crystal, space group, measured, method, result
NaIr2B2, I4/mmm, -, r2SCAN meta-GGA, theoretical density 9.12 g/cm3; formation energy ΔEcp relative to the most competing phases -46 meV atom⁻¹; atomisation energy per atom 5.85 eV/atom; density of states at the Fermi energy 0.25 per eV per atom
LiMg₂Si, "Fm3̄m, #225", -, GGA-PBE, theoretical density 1.92 g/cm3; formation energy ΔEcp relative to the most competing phases 145 meV atom⁻¹; atomisation energy per atom 2.33 eV/atom; density of states at the Fermi energy 0.50 per eV per atom
Bi₂Si₆O₁₅, "P6₃/m, #176", -, r2SCAN meta-GGA, theoretical density 4.28 g/cm3; formation energy ΔEcp relative to the most competing phases 25 meV atom⁻¹; atomisation energy per atom 5.92 eV/atom
LaTeI, Pmmn, -, rev-vdW-DF2, theoretical density 5.11 g/cm3; formation energy ΔEcp relative to the most competing phases 88 meV atom⁻¹
Cu₂Zn₂S₃, "Cm, #8", -, r2SCAN meta-GGA, theoretical density 4.50 g/cm3; atomisation energy per atom 3.40 eV/atom
Rb3MoO4(OH), C2, -, r2SCAN meta-GGA, theoretical density 3.81 g/cm3; formation energy ΔEcp relative to the most competing phases 23 meV atom⁻¹; atomisation energy per atom 4.43 eV/atom
CaRu₂As₂, "I4/mmm, #139", -, r2SCAN+rVV10, theoretical density 7.29 g/cm3; formation energy ΔEcp relative to the most competing phases -73 meV atom⁻¹; atomisation energy per atom 5.08 eV/atom; density of states at the Fermi energy 0.27 per eV per atom
La₂Al₃Ge₄, "Cmce, #64", -, r2SCAN meta-GGA, theoretical density 5.75 g/cm3; formation energy ΔEcp relative to the most competing phases 41 meV atom⁻¹; atomisation energy per atom 4.34 eV/atom; density of states at the Fermi energy 0.31 per eV per atom
TbNi₁₂B₆, "R3̄m, #166", -, r2SCAN meta-GGA, theoretical density 8.23 g/cm3; formation energy ΔEcp relative to the most competing phases -33 meV atom⁻¹; density of states at the Fermi energy 0.47 per eV per atom
LiYPtPb, F-43m, -, r2SCAN meta-GGA, theoretical density 10.55 g/cm3; atomisation energy per atom 4.38 eV/atom
GaSbO₄, "P2/c, #13", "GaSbO4 (tetragonal, P42/mnm): density = 6.57 g/cm³", r2SCAN meta-GGA, theoretical density 6.69 g/cm3; formation energy ΔEcp relative to the most competing phases 17 meV atom⁻¹; atomisation energy per atom 4.57 eV/atom
V₂AlC MAX phase, "P6₃/mmc, #194", density = 4.81 g/cm³ (polycrystal), r2SCAN+rVV10, theoretical density 4.97 g/cm3; atomisation energy per atom 5.93 eV/atom; density of states at the Fermi energy 0.58 per eV per atom
SrLa₂Ir₃Sn₃, "Amm2, #38", -, GGA-PBE, theoretical density 10.18 g/cm3; formation energy ΔEcp relative to the most competing phases 26 meV atom⁻¹; atomisation energy per atom 5.31 eV/atom; density of states at the Fermi energy 0.44 per eV per atom
NbMoO₅Cl, "P2₁, #4", -, r2SCAN+rVV10, theoretical density 3.91 g/cm3; atomisation energy per atom 5.85 eV/atom
NaSb₂F₇, "C2, #5", -, r2SCAN meta-GGA, theoretical density 4.10 g/cm3; formation energy ΔEcp relative to the most competing phases 26 meV atom⁻¹; atomisation energy per atom 3.82 eV/atom
ZnBeS₂, "P4̄m2, #115", -, r2SCAN meta-GGA, theoretical density 3.40 g/cm3; formation energy ΔEcp relative to the most competing phases 32 meV atom⁻¹; atomisation energy per atom 3.86 eV/atom
LaRh₆InGe₃, "P6̄m2, #187", -, r2SCAN meta-GGA, theoretical density 9.96 g/cm3; atomisation energy per atom 5.23 eV/atom; density of states at the Fermi energy 0.346 per eV per atom
ErOsSi, Pnma, -, r2SCAN meta-GGA, theoretical density 12.22 g/cm3; formation energy ΔEcp relative to the most competing phases 9 meV atom⁻¹; density of states at the Fermi energy 0.82 per eV per atom
Sr2Ru2Al, Cmce, -, r2SCAN meta-GGA, theoretical density 5.72 g/cm3; atomisation energy per atom 4.00 eV/atom; density of states at the Fermi energy 0.591 per eV per atom
Ca2PCl, Fd-3m, -, r2SCAN+rVV10, theoretical density 2.42 g/cm3; formation energy ΔEcp relative to the most competing phases 20 meV atom⁻¹; atomisation energy per atom 4.28 eV/atom
BaLa₃Te₄, "Pm3̄m, #221", -, r2SCAN+rVV10, theoretical density 6.22 g/cm3; formation energy ΔEcp relative to the most competing phases 57 meV atom⁻¹; atomisation energy per atom 4.97 eV/atom; density of states at the Fermi energy 0.56 per eV per atom
SrBeSi₂N₄, "P6̄2c, #190", -, r2SCAN meta-GGA, theoretical density 3.60 g/cm3; formation energy ΔEcp relative to the most competing phases -49 meV atom⁻¹; atomisation energy per atom 5.70 eV/atom
WOsB₄, "P6̄m2, #187", -, r2SCAN meta-GGA, theoretical density 12.50 g/cm3; formation energy ΔEcp relative to the most competing phases 61 meV atom⁻¹; atomisation energy per atom 7.11 eV/atom; density of states at the Fermi energy 0.29 per eV per atom
LiBeP, "P4/nmm, #129", density = 1.98 g/cm³ (anti-PbFCl type), r2SCAN meta-GGA, theoretical density 1.99 g/cm3; formation energy ΔEcp relative to the most competing phases -127 meV atom⁻¹; atomisation energy per atom 3.59 eV/atom